Computed values

GGA-PBE predicts that SrPbGeO4 (P212121) (+2.25% biaxial strain in the (010) plane) has a lattice constant a of 6.227 Å, a lattice constant b of 7.328 Å, a lattice constant c of 10.32 Å, a density of 6.084 g/cm³, a mean distance to the nearest neighbour of 1.967 Å and a shortest distance from O to its first shell of neighbours of 1.773 Å.

PET-OMAD-S (machine-learned potential) predicts that ordered W0.2Mo0.8 (Fmmm) (+1.8% shear strain between [001] and [010]) has an energy relative to the unstrained cell of 1.877 meV/atom and a shear stress of 2.176 GPa.

GGA-PBEsol predicts that perovskite BaZrS3 (Pnma) (+2% biaxial strain in the (100) plane) (remark: without LO-TO splitting) has a top optical phonon of 358 cm-1.

HSE03 gives ordered CuIn0.5Ga0.5O2 (P-3m1) (+2.4% biaxial strain in the (10-10) plane, other dimensions held) a calculated smallest direct gap of 2.203 eV.